Computed values

Within r²SCAN+rVV10, Ruddlesden-Popper-type Ca₅Ti₄O₁₃ (stress-free crystal, space group 36 (Cmc21), undistorted RP cell directions, a no longer than b) (remark: not checked against measurements; the cell is polar, so this may be a frozen ferroelectric's response) is found to have a P_ionic from formal oxidation states of 6.2 μC cm⁻².

a (100)-oriented TiO₂/HfO₂ superlattice in the rutile structure (period of 7 + 1 cation planes, relaxed to zero stress, P2, referred to the parent rutile axes) was studied in DFT (PBEsol) (remark: not checked against measurements; the rutile cell can't hold a distortion that may lower it; functionals disagree on whether it's polar; the cell is polar, so this may be a frozen ferroelectric's response; undoped rutile TiO2 comes out much too soft), where its P_ionic from formal oxidation states equals 16.2 μC cm⁻².

Within r²SCAN+rVV10, Sc-substituted rutile TiO₂ (8-f.u. supercell, 2 Sc_Ti, 1 oxygen vacancy) (MoO₂-clamped (110) epitaxial film, most stable arrangement identified, space group Cm, ideal rutile axis convention with a ≤ b) (remark: not checked against measurements; for one orientation of the dopants; the film keeps a shear from its dopants' order; undoped rutile TiO2 comes out much too soft; includes local shifts around the defects) is found to have a P_ionic from formal oxidation states of 4.0 μC cm⁻².

Within DFT (PBEsol), a (001)-oriented anatase TiO₂/SiO₂ superlattice (5/1 cation monolayers per period, unstressed, I4̄m2 phase, axes as in the undistorted anatase cell, a ≤ b) (remark: not checked against measurements; functionals give different space groups) is found to have a P_ionic from formal oxidation states of 0.0 μC cm⁻².

Ti-site-substituted PbTiO₃ in the perovskite structure (2 Zr per 8 f.u.) (single SQS, zero stress, space group P4mm, pseudocubic axes a ≤ b ≤ c) was studied in DFT (PBEsol) (remark: not checked against measurements; functionals give different forms of the perovskite cell; the cell is polar, so this may be a frozen ferroelectric's response; includes local shifts around the defects), where its P_ionic from formal oxidation states equals 62.5 μC cm⁻².

rutile TiO₂ with 1 Ti replaced by In and 1 by P in a supercell of 16 formula units (lowest in energy of the arrangements tried, relaxed to σ_ij = 0, Cm space group, indexed on the ideal rutile cell with a ≤ b) was studied in DFT-LDA (remark: not checked against measurements; the cell is polar, so this may be a frozen ferroelectric's response; undoped rutile TiO2 comes out much too soft; includes local shifts around the defects), where its P_ionic from formal oxidation states equals 8.7 μC cm⁻².